DFT results

Task: estimate the GGA-PBE result for α-Ca (uniaxial strain ε = -2% along [001]).
Answer: theoretical density 1.580 g/cm3, average nearest-neighbor distance 3.887 Å, minimum distance from Ca to its nearest neighbors 3.887 Å, d_max from Ca to its first coordination shell 3.943 Å and average lateral strain 0.884 %
As measured, unstrained Ca (α fcc, Fm-3m) has a density of 1550 kg/m³ (298 K).

Q: What does GGA-PBEsol give for GaMgNi4Mn2 [R-3m, No. 166]?
A: The theoretical density is 7.569 g/cm3, the average nearest-neighbor distance is 2.462 Å, the a-axis length is 4.080 Å, the c lattice constant is 20.03 Å and the avg. NN distance at the Mg site (14 neighbors) is 2.680 Å.